Calculated properties

1. gallium zinc oxide (amorphous, 5 Ga per 1 Zn), Zn atom (bonded to 4 O; 3.19 Å from the defect) at an O vacancy (charge +2; the missing O was bonded to 3 Ga; nearest metals Ga at 2.0 Å, Ga at 2.1 Å, Ga at 2.7 Å, Ga at 2.7 Å and Zn at 3.2 Å): LAK on r2SCAN geometries (remark: such values missed their lab check; a learned potential made the glass) quadrupole coupling C_Q of ⁶⁷Zn -27.4 MHz
2. non-crystalline In–Ga–Zn oxide with [In]:[Ga]:[Zn] = 1:4:1, Zn atom (bonded to 5 O at 1.97 to 2.10 Å), defect-free, quenched sample 7: LAK on r2SCAN geometries (remark: such values missed their lab check; a learned potential made the glass) quadrupole coupling C_Q of ⁶⁷Zn 10.7 MHz
3. amorphous In-Zn oxide (In:Zn = 2:1), Zn atom (bonded to 4 O; 3.43 Å from the defect) at interstitial H (charge -1; as H on metal; nearest metals Zn at 1.7 Å, In at 1.9 Å, Zn at 2.8 Å, Zn at 3.0 Å and Zn at 3.4 Å): HSE06 on r2SCAN geometries (remark: such values missed their lab check; a learned potential made the glass; usually not the lowest form at this charge; includes a lasting rearrangement of the glass) quadrupole coupling C_Q of ⁶⁷Zn 14.1 MHz
4. amorphous Ga-Zn oxide (Ga:Zn = 1:1), Zn atom (bonded to 4 O; 3.76 Å from the defect) at an O vacancy (charge +2; the missing O was bonded to 2 Ga and 1 Zn; nearest metals Ga at 2.7 Å, Ga at 3.2 Å, Ga at 3.3 Å, Zn at 3.4 Å and Ga at 3.5 Å): r²SCAN (remark: such values missed their lab check; a learned potential made the glass; includes a lasting rearrangement of the glass) quadrupole coupling C_Q of ⁶⁷Zn 17.2 MHz, field-gradient asymmetry η 0.40
5. non-crystalline In–Ga–Zn oxide with [In]:[Ga]:[Zn] = 1:1:4, Zn atom (bonded to 3 O and 1 H; to 4 O without the defect; 2.00 Å from the defect) at an O vacancy holding two H (charge +2; as one H on metal and a hydroxyl; the missing O was bonded to 2 In and 2 Zn; nearest metals In at 1.9 Å, Zn at 2.1 Å, Zn at 2.2 Å, Ga at 3.1 Å and In at 3.2 Å): LAK on r2SCAN geometries (remark: such values missed their lab check; a learned potential made the glass) quadrupole coupling C_Q of ⁶⁷Zn 38.3 MHz
6. amorphous phase of InGaZnO4 (270 K/ps quench), Zn atom (bonded to 3 O; to 4 O without the defect; 2.15 Å from the defect) at an O vacancy with one H 3.6 Å away (charge -1; as H on metal; the missing O was bonded to 2 In and 1 Ga; the metals nearest to the vacant site are Zn at 1.5 Å, In at 1.9 Å, Zn at 2.1 Å, Zn at 2.6 Å and Ga at 3.0 Å): LAK on r2SCAN geometries (remark: such values missed their lab check; a learned potential made the glass; metals trap two of the electrons, and in HSE06 such forms are almost never as stable as charge +1; includes a lasting rearrangement of the glass; the sign means little, as η is near 1) quadrupole coupling C_Q of ⁶⁷Zn 46.5 MHz
7. indium zinc oxide (amorphous, 1 In per 2 Zn), Zn atom (bonded to 4 O at 1.98 to 2.06 Å), defect-free, quenched sample 6: r2SCAN with semicore states (remark: such values missed their lab check; a learned potential made the glass) quadrupole coupling C_Q of ⁶⁷Zn 17.2 MHz
8. non-crystalline In–Ga–Zn oxide with [In]:[Ga]:[Zn] = 5:1:6, Zn atom (bonded to 4 O; 3.02 Å from the defect) at an O vacancy holding one H (charge -1; as H on metal; the missing O was bonded to 4 In; nearest metals In at 1.5 Å, In at 2.1 Å, In at 2.2 Å, In at 2.5 Å and Zn at 3.7 Å): LAK on r2SCAN geometries (remark: such values missed their lab check; a learned potential made the glass; it may ionize in a larger cell; metals trap two of the electrons, and in HSE06 such forms are almost never as stable as charge +1) quadrupole coupling C_Q of ⁶⁷Zn 19.9 MHz
9. non-crystalline In–Ga–Zn oxide with [In]:[Ga]:[Zn] = 1:2:1, Zn atom (bonded to 5 O; 3.78 Å from the defect) at an O vacancy holding one H (charge +1; as H on metal; the missing O was bonded to 1 In and 2 Ga; nearest metals Ga at 1.9 Å, In at 2.1 Å, Ga at 2.4 Å, Zn at 2.8 Å and In at 3.6 Å): r²SCAN (remark: such values missed their lab check; a learned potential made the glass; the sign means little, as η is near 1) quadrupole coupling C_Q of ⁶⁷Zn -10.1 MHz, field-gradient asymmetry η 0.99
10. non-crystalline In–Ga–Zn oxide with [In]:[Ga]:[Zn] = 2:1:3, Zn atom (bonded to 4 O; 3.07 Å from the defect) at an O vacancy (charge 0; the missing O was bonded to 1 Ga and 2 Zn; nearest metals Ga at 1.4 Å, Zn at 1.5 Å, Zn at 2.1 Å, Zn at 3.1 Å and In at 3.5 Å): r²SCAN (remark: such values missed their lab check; a learned potential made the glass) quadrupole coupling C_Q of ⁶⁷Zn 30.6 MHz, field-gradient asymmetry η 0.62
11. non-crystalline In–Ga–Zn oxide with [In]:[Ga]:[Zn] = 3:2:1, Zn atom (neighbours O at 2.01, 2.02, 2.04, 2.15 and 2.22 Å; nearest metal Ga at 2.96 Å; 3.84 Å from the defect) at an O vacancy (charge +2; the missing O was bonded to 1 In and 2 Ga; nearest metals Ga at 1.7 Å, In at 2.3 Å, Ga at 2.9 Å, Ga at 3.0 Å and In at 3.5 Å): LAK on r2SCAN geometries (remark: such values missed their lab check; a learned potential made the glass) quadrupole coupling C_Q of ⁶⁷Zn 19.7 MHz, field-gradient asymmetry η 0.79
12. gallium zinc oxide (amorphous, 1 Ga per 5 Zn), Zn atom (bonded to 3 O; 3.47 Å from the defect) at interstitial H (charge -1; as H on metal; nearest metals Zn at 1.7 Å, Zn at 1.8 Å, Zn at 2.8 Å, Zn at 3.3 Å and Zn at 3.4 Å): r²SCAN (remark: such values missed their lab check; a learned potential made the glass; usually not the lowest form at this charge) quadrupole coupling C_Q of ⁶⁷Zn 48.2 MHz, field-gradient asymmetry η 0.17
13. indium zinc oxide (amorphous, 1 In per 3 Zn), Zn atom (bonded to 4 O at 2.00 to 2.06 Å), defect-free, quenched sample 7: r2SCAN with semicore states (remark: such values missed their lab check; a learned potential made the glass) quadrupole coupling C_Q of ⁶⁷Zn 35.4 MHz
14. non-crystalline In–Ga–Zn oxide with [In]:[Ga]:[Zn] = 1:3:6, Zn atom (bonded to 3 O; to 4 O without the defect; 1.97 Å from the defect) at an O vacancy holding one H (charge -1; as H on metal; the missing O was bonded to 1 Ga and 3 Zn; nearest metals Zn at 1.5 Å, Ga at 1.7 Å, Zn at 2.0 Å, Zn at 2.3 Å and Ga at 3.5 Å): LAK on r2SCAN geometries (remark: such values missed their lab check; a learned potential made the glass; metals trap two of the electrons, and in HSE06 such forms are almost never as stable as charge +1) quadrupole coupling C_Q of ⁶⁷Zn 18.3 MHz
15. indium zinc oxide (amorphous, 1 In per 1 Zn), Zn atom (bonded to 4 O; 3.63 Å from the defect) at an O vacancy holding one H (charge +1; as H on metal; the missing O was bonded to 1 In and 2 Zn; nearest metals Zn at 1.7 Å, Zn at 1.9 Å, In at 2.2 Å, Zn at 3.3 Å and Zn at 3.5 Å): LAK on r2SCAN geometries (remark: such values missed their lab check; a learned potential made the glass) quadrupole coupling C_Q of ⁶⁷Zn -15.2 MHz
16. indium zinc oxide (amorphous, 1 In per 5 Zn), Zn atom (bonded to 4 O; 2.98 Å from the defect) at interstitial H (charge +1; as a hydroxyl; nearest metals Zn at 2.3 Å, Zn at 2.4 Å, Zn at 2.6 Å, Zn at 2.7 Å and Zn at 2.8 Å): r²SCAN (remark: such values missed their lab check; a learned potential made the glass; includes a lasting rearrangement of the glass; the sign means little, as η is near 1) quadrupole coupling C_Q of ⁶⁷Zn -15.2 MHz, field-gradient asymmetry η 0.99
17. gallium zinc oxide (amorphous, 1 Ga per 2 Zn), Zn atom (bonded to 4 O; 2.95 Å from the defect) at interstitial H (charge -1; as a hydroxyl; nearest metals Zn at 2.4 Å, Zn at 2.4 Å, Zn at 2.4 Å, Zn at 2.7 Å and Ga at 2.9 Å): r²SCAN (remark: such values missed their lab check; a learned potential made the glass; it may ionize in a larger cell; metals trap two of the electrons, and in HSE06 such forms are almost never as stable as charge +1; includes a lasting rearrangement of the glass; the sign means little, as η is near 1) quadrupole coupling C_Q of ⁶⁷Zn -11.5 MHz, field-gradient asymmetry η 0.97
18. gallium zinc oxide (amorphous, 2 Ga per 1 Zn), Zn atom (bonded to 3 O; 3.65 Å from the defect) at an O vacancy (charge +2; the missing O was bonded to 2 Ga and 1 Zn; nearest metals Zn at 1.8 Å, Ga at 2.1 Å, Ga at 2.6 Å, Zn at 3.0 Å and Ga at 3.3 Å): HSE06 on r2SCAN geometries (remark: such values missed their lab check; a learned potential made the glass) quadrupole coupling C_Q of ⁶⁷Zn 48.9 MHz
19. non-crystalline In–Ga–Zn oxide with [In]:[Ga]:[Zn] = 1:1:2, Zn atom (bonded to 4 O; 3.32 Å from the defect) at an O vacancy with one H 3.7 Å away (charge -1; as H on metal; the missing O was bonded to 2 Ga and 1 Zn; the metals nearest to the vacant site are Zn at 1.4 Å, In at 1.9 Å, Zn at 2.3 Å, Ga at 3.0 Å and Zn at 3.3 Å): HSE06 on r2SCAN geometries (remark: such values missed their lab check; a learned potential made the glass; metals trap two of the electrons, and in HSE06 such forms are almost never as stable as charge +1) quadrupole coupling C_Q of ⁶⁷Zn 26.7 MHz
20. non-crystalline In–Ga–Zn oxide with [In]:[Ga]:[Zn] = 2:1:1, Zn atom (neighbours O at 1.96, 2.02, 2.03 and 2.29 Å; H at 1.84 Å; nearest metal Ga at 2.88 Å; 1.77 Å from the defect) at an O vacancy holding one H (charge +1; as H on metal; the missing O was bonded to 1 In, 2 Ga and 1 Zn; nearest metals Ga at 1.8 Å, Zn at 1.8 Å, In at 2.2 Å, Ga at 2.9 Å and In at 3.7 Å): LAK on r2SCAN geometries (remark: such values missed their lab check; a learned potential made the glass) quadrupole coupling C_Q of ⁶⁷Zn 21.5 MHz, field-gradient asymmetry η 0.65
21. non-crystalline In–Ga–Zn oxide with [In]:[Ga]:[Zn] = 5:1:3, Zn atom (bonded to 3 O and 1 H; to 4 O without the defect; 1.73 Å from the defect) at an O vacancy holding one H (charge +1; as H on metal; the missing O was bonded to 2 In and 2 Zn; nearest metals Zn at 1.9 Å, Zn at 2.0 Å, In at 2.2 Å, In at 2.4 Å and Ga at 3.3 Å): LAK on r2SCAN geometries (remark: such values missed their lab check; a learned potential made the glass) quadrupole coupling C_Q of ⁶⁷Zn 19.8 MHz
22. non-crystalline In–Ga–Zn oxide with [In]:[Ga]:[Zn] = 10:1:1, Zn atom (bonded to 4 O; 3.69 Å from the defect) at interstitial H (charge -1; as H on metal; nearest metals In at 1.9 Å, In at 2.2 Å, Ga at 2.9 Å, Zn at 2.9 Å and In at 3.1 Å): r²SCAN (remark: such values missed their lab check; a learned potential made the glass; usually not the lowest form at this charge) quadrupole coupling C_Q of ⁶⁷Zn 17.8 MHz, field-gradient asymmetry η 0.34
23. non-crystalline In–Ga–Zn oxide with [In]:[Ga]:[Zn] = 2:3:1, Zn atom (bonded to 4 O; 3.60 Å from the defect) at an O vacancy (charge 0; the missing O was bonded to 3 In; nearest metals In at 1.8 Å, In at 2.0 Å, In at 2.5 Å, Zn at 3.4 Å and Ga at 3.5 Å): HSE06 on r2SCAN geometries (remark: such values missed their lab check; a learned potential made the glass) quadrupole coupling C_Q of ⁶⁷Zn 17.7 MHz
24. indium zinc oxide (amorphous, 5 In per 1 Zn), Zn atom (bonded to 4 O; 2.70 Å from the defect) at an O vacancy holding one H (charge +1; as H on metal; the missing O was bonded to 2 In and 2 Zn; nearest metals Zn at 1.9 Å, In at 2.2 Å, In at 2.3 Å, Zn at 2.7 Å and In at 3.8 Å): LAK on r2SCAN geometries (remark: such values missed their lab check; a learned potential made the glass) quadrupole coupling C_Q of ⁶⁷Zn 36.1 MHz